crystal; space group; case; theory; remark; result
KLiCdO2; P3m1; -; vdW-DF-cx; -; computed VBM–CBM gap 1.25 eV
Rh2CuAl4; P4/mmm; -; WC; -; computed VBM–CBM gap 0.00 eV
Ta8Al; I4/mmm; -; r2SCAN; -; "a-axis lattice constant 9.680 Å; unit cell dimension c 3.426 Å; density 15.25 g/cm^3; average nearest-neighbor distance ⟨d_NN⟩ 2.839 Å; shortest center-to-vertex distance in the Al coordination polyhedron 2.839 Å; maximum first-shell bond length around aluminum 2.839 Å"
Mg4AuTl; I422; -; r2SCAN; -; cell volume per atom 22.2 Å3/atom
LaBiAl2O6; Imm2; -; LAK; doubtful; directionally averaged hole effective mass (harmonic mean) 1.483 m_0
AgAuI2; C2/m; -; PBEsol; -; bulk elastic modulus 12 GPa
Al4AsO3; I4/mmm; -; LDA; -; electronic density of states near the Fermi level (within about 0.2 eV) 0.355 states/eV per atom
La6MoS12; R-3; -; PBEsol; -; "directionally averaged hole effective mass (harmonic mean) 1.232 m_0; Hill-averaged shear modulus G_H 23.08 GPa; polycrystalline Young's modulus (Hill) 61.33 GPa; C11 98.25 GPa; C12 56.37 GPa"
SnTi2O; Cmmm; -; PBEsol; without LO-TO splitting; highest Γ-point phonon frequency 535 cm⁻¹
Ca8Pd3Au; P422; -; MACE-MPA-0 (machine-learned potential); -; minimum optical phonon frequency ω_min at the Γ point (imaginary modes negative) 22.61 cm⁻¹
MgLaNi2Zn2; P-3m1; -; HSE06; -; cell volume per atom 17.9 Å3/atom
CrCuTe4; P2/m; same cell size and shape as CrAuTe4; PET-OMat-S (machine-learned potential); -; minimum optical phonon frequency ω_min at the Γ point (imaginary modes negative) 43.40 cm⁻¹